Computed values

r2SCAN gives an extra Ca atom in phosphosilicate glass with one P to eight Si (charge 0, mean over cells) (remark: the glass is a bond-switching model; a saddle is unconfirmed) a Bader charge on the calcium (Ca) atom at the migration transition state of 1.66 e, a M$_{tot}$ (migration transition state) of 0.0 μ_B, a nearest-neighbour distance of Ca at the migration saddle point of 2.16 angstrom and a transition-state strain energy of the glass matrix for migration of 8.35 eV.
r2SCAN+rVV10 gives the reaction As-As + H2 → As-H + H-As of one molecule with one As-As bond in amorphous As$_2$Se$_3$ network (at one 2.51 Å bond picked for a low transition state and as typical, with the attacked As bonded to 1 Se and 2 As, and the leaving As to 2 Se and 1 As at angles of 89° and 107° to the bond, at the transition state) (remark: a learned potential made the glass; other bonds change too) a wavenumber of the imaginary mode with the remaining glass immobilised of 286 1/cm, a r(As_attacked···As_leaving) of 2.51 angstrom, an As(attacked)–H(attacking, from the molecule) distance of 2.84 angstrom, an interatomic distance between the reacting molecule's attacking H and the migrating H of 1.23 angstrom and a distance d(As–H) between the leaving and transferred atoms of 1.64 angstrom.
r2SCAN ΔSCF on HSE06 geometries predicts that a C atom (bonded to 1 H at 1.09 Å and 3 Si at 1.88 Å; bonded to the added H; 4.0 Å into the 4H-SiC from the interface) at interstitial H (charge +1; 2.9 Å into the 4H-SiC from the interface) in a stack of SiO$_2$/4H-SiC(1$\bar{1}$00) interface (remark: atoms' shifts narrowly missed their lab check; one small model of the interface) has a C 1s BE shift (reference: mean peak position inside defect-free 4H-SiC) of 0.97 eV.
HSE06-D3(BJ)//r2SCAN+rVV10 gives the etch step (*Ge)(*Si)SiF2 + HF(g) + H2O(g) → (*Ge)SiF3 + *SiH + H2O(g) (HF breaking the Si-Si back bond, with H2O as the proton's relay; once the site has reacted with 1 HF) on Si$_{0.5}$Ge$_{0.5}$(100)(2×1) with two H per dimer (one on each atom) (at the Si (initially F 1.60/1.61 Å, Si 2.35 Å, Ge 2.39 Å) where the 2.35 Å bond breaks, 1.22 nm² cell area) (remark: not checked against measurements; one random arrangement of the alloy) a total adsorption energy of the two co-adsorbed reactants (negative for exothermic adsorption) of -0.74 eV, a ΔE$_{rxn}$ with reactants and products at infinite separation of -1.09 eV, a reaction energy from separated reactants to adsorbed products of -1.18 eV and a desorption energy of the gas-phase product of 0.09 eV.
r2SCAN predicts that Bi migration by the vacancy mechanism in RhAl [Pm-3m] (on Rh's site, paired with a vacancy of Rh) (remark: not checked against measurements; an upper bound; activation energies built on it missed their lab check) has an activation energy for migration in three dimensions of 3.40 eV and a highest saddle-point energy for solute jumps, relative to the most stable solute–vacancy pair of 1.61 eV.
PBEsol on HSE06 geometries gives magnesium incorporated on the boron sublattice adjacent to magnesium incorporated on the boron sublattice (Mg$_\text{B}$–Mg$_\text{B}$) in hexagonal BN (at the measured lattice, charge -1, spin 1/2, about C1 symmetry, nucleus: Mg with 4 N at 1.92 to 2.27 Å, part of the defect, 1.92 Å from the atom with the most spin) (remark: this charge is never the stable one; the sign means little, as η is near 1) a magnesium-25 quadrupole coupling constant eQV_zz/h of 10.3 MHz.
PBEsol gives the band of the Si-O stretch of O bonded to two Al and Si (one mode per cell) at the reacting site after the step O-H* + SiMe2(NMe2)2 → O-SiMe2(NMe2)* + HNMe2 on hydroxylated α-Al2O3(0001), with 15.3 bridging OH per nm² (1.4 nm² cell) (remark: not checked against measurements; the product may have lower forms) an I$_{IR}$ per cell (E ⊥ surface) of 160 km/mol.
HSE06 gives palladium incorporated on the zinc sublattice (Pd$_\text{Zn}$) in ZnO (most stable configuration of each charge state) (remark: not checked against measurements) a variation in defect formation energy with Fermi level at the top of the valence band, charge state +1, isotropic volume change of -1.5% of 94 meV, a variation in defect formation energy with Fermi level at the top of the valence band, charge state +1, isotropic volume change of +1.5% of -92 meV, a formation energy at -2% (001) biaxial strain relative to the unstrained crystal, charge state +1, Fermi level at the valence band maximum of 156 meV, a formation energy at +2% (001) biaxial strain relative to the unstrained crystal, charge state +1, Fermi level at the valence band maximum of -179 meV, a change in defect formation energy at -1% strain under uniaxial stress along [100] for charge state +1, most favorable orientation, Fermi level at the VBM of 39 meV and a change in defect formation energy at +1% strain under uniaxial stress along [100] for charge state +1, most favorable orientation, Fermi level at the VBM of -9 meV.